When the GaMg3Sc4 (101) surface [P4/mmm, no. 123] (Mg-terminated, with Sc and Mg beneath and, on the other side, Sc-terminated, with Mg beneath) is calculated with DFT-r2SCAN, the mean surface energy is 1.26 J/m² and the mean tensile surface stress averaged over directions is 1.3 N/m.